{"formula": "ZnBe2S3", "sg": "Fdd2", "case": "(010)-oriented surface", "xc": "r2SCAN meta-GGA", "surface energy [J/m²]": 0.6}
{"formula": "LaAg(CO3)2", "sg": "Pmc2_1", "xc": "HSE06 hybrid DFT", "calculated band gap [eV]": 4.8}
{"formula": "SrCa2CdO4", "sg": "R-3m", "xc": "HSE06 hybrid DFT", "calculated least direct gap [eV]": 4.15}
{"formula": "Na2GeTeO6", "sg": "R3", "case": "neutral O vacancy", "xc": "HSE06 hybrid DFT", "change of the net moment by a vacancy [μB]": 0.00}
{"formula": "Cu16Cd7BeSi8S32", "sg": "Cm", "xc": "HSE06 hybrid DFT", "density [g/cm³]": 4.15, "energy above competing phases [meV/atom]": 10}
{"formula": "Ta3Cd2N", "sg": "P4132", "xc": "r2SCAN meta-GGA", "net moment [μB per atom]": 0.0}
{"formula": "Al2SnO4", "sg": "Ama2", "xc": "HSE06 hybrid DFT", "calculated least direct gap [eV]": 4.75, "calculated band gap with spin-orbit coupling [eV]": 4.65, "density [g/cm³]": 3.97, "energy above competing phases [meV/atom]": 71}
{"formula": "GeTe2", "sg": "I-42d", "xc": "r2SCAN meta-GGA", "electronic permittivity by r2SCAN": 10.90}
{"formula": "chalcopyrite ZnSiAs2", "case": "(110)-oriented surface", "xc": "the study of adsorption in HSE06 (starting from r2SCAN+rVV10's structures)", "adsorption energy of H by HSE06 [eV]": -0.10}
{"formula": "Y5HfN4", "sg": "C2/m", "xc": "r2SCAN meta-GGA", "volume [Å³ per atom]": 17}
{"formula": "β-SiC", "case": "Cr incorporated on the Si sublattice", "xc": "the study of a defect (r2SCAN, against HSE06's band edges)", "defect's formation energy in mid-gap, under the growth that favours it [eV]": 1.81}
{"formula": "Ni5Ge3", "sg": "C2/c", "xc": "revTPSS", "energy of formation [eV per atom]": -0.4}